First-principles data

According to r2SCAN with semicore states, an In atom (bonded to 6 O at 2.08 to 2.41 Å) (the higher in coupling of 2 such) in amorphous In-Zn oxide (In:Zn = 2:1) (defect-free, quenched sample 7) (remark: such values missed their lab check, which had only other elements; a learned potential made the glass) has a quadrupole coupling C_Q of ¹¹⁵In of -228 MHz.